DFT-r2SCAN predicts that substitutional hydrogen on an oxygen site (H_O) in amorphous InGaZnO4 (H bound to a pair of In atoms at distances of 1.71 and 2.33 Å, q = -1, no O closer to H than the one at 2.25 Å) (remark: a learned potential made the glass; this method's wavenumbers just missed their lab check) has a wavenumber of the stiffest harmonic H mode of 1840 1/cm and a QB(H) of -0.37 e.